Computed values

the first transition state in the aqueous oxidation of the Si-Sb bond of Si(OH)3-SbH2 (a cluster model of antimony-doped silicon) by HO2⁻, 3 further explicit waters, etchant at 1 mol/L, multistep oxidation; at this point: Si-O forms / B3LYP-D4/C-PCM / r(Si–Sb_leaving) 2.593 Å / absolute value of the imaginary frequency 114 cm-1 / length of the forming Si–O bond 2.335 Å / ∠(incoming group···central atom–leaving group) 78 deg